{"formula": "V2MnIr2CuAl2", "sg": "P-4m2", "xc": "DFT-r2SCAN", "E_form [eV atom⁻¹]": -0.54}
{"formula": "Pd3Pt4Zn2", "sg": "C2/m", "xc": "DFT-r2SCAN", "EFG V_zz (Zn) [×10²¹ V/m²]": -4.57, "zinc electric field gradient (EFG) asymmetry parameter": 0.41, "abs(C_Q) for Zn [MHz]": 13.5, "highest nuclear quadrupole resonance frequency of zinc [MHz]": 3.92}
{"formula": "Cu2GaAlTe4", "sg": "I-42m", "xc": "r2SCAN+rVV10 shifted to the HSE06 gap", "computed absorption threshold measured from the band-gap energy [eV]": 0.17, "optical absorption edge at 10 μm⁻¹ (direct transitions only) [eV]": 2.03, "optical absorption coefficient for vertical transitions at a wavelength of 589 nm [per μm]": 13, "ideal solar cell efficiency for a 0.5 μm thick absorber with direct absorption only [%]": 27.1}
{"formula": "Pu2Br3F2", "sg": "C2/m", "xc": "r2SCAN+U", "distance to the convex hull [meV atom⁻¹]": 21, "density [g cm⁻³]": 6.87}
{"formula": "La2O2(CN2)", "sg": "P-3m1", "xc": "DFT-r2SCAN", "C11 [GPa]": 159, "C12 [GPa]": 74.8, "C13 [GPa]": 75.7, "C33 [GPa]": 174, "C44 [GPa]": 5.1, "C14 [GPa]": -1.8}
{"formula": "LaAuO2", "sg": "R-3m", "xc": "DFT-r2SCAN", "effective mass of holes in the a–b plane [m0]": 4.7, "effective mass of holes in the c direction [m0]": 0.78}
{"formula": "SrBON", "sg": "P2_1/c", "xc": "r2SCAN shifted to the HSE06 gap", "optical absorption edge at 1 μm⁻¹ (direct transitions only) [eV]": 5.20, "computed absorption threshold measured from the band-gap energy [eV]": 0.43, "optical absorption edge at 10 μm⁻¹ (direct transitions only) [eV]": 5.53, "optical absorption coefficient for vertical transitions at a wavelength of 589 nm [per μm]": 0.00, "ideal solar cell efficiency for a 0.5 μm thick absorber with direct absorption only [%]": 0.0}
{"formula": "Cs3SrCu2(SCN)7", "sg": "I-42m", "xc": "DFT-r2SCAN", "ΔE(VB1–VB2) [eV]": 0.00}
{"formula": "Ti2WIn", "sg": "P4/mmm", "xc": "DFT-r2SCAN", "average volume per atom [Å3/atom]": 17.4}
{"formula": "Ba2RhAu3In4", "sg": "P-4m2", "xc": "DFT-r2SCAN", "CIE L*": 83, "redness (a*)": 0.00, "b*": 6, "chroma C*": 6}
{"formula": "Au2SnF8", "sg": "P-1", "xc": "r2SCAN+rVV10", "electron effective mass at 42° from the normal to the ac plane [m0]": 1.9, "electron effective mass at 29° from the a axis [m0]": 9.5, "electron effective mass at 34° from the b axis [m0]": 47}
{"formula": "Ba2CaPo3", "sg": "P-3m1", "xc": "r2SCAN+rVV10", "in-plane (ab) electron effective mass [m0]": 0.37, "c-axis electron effective mass [m0]": 0.36}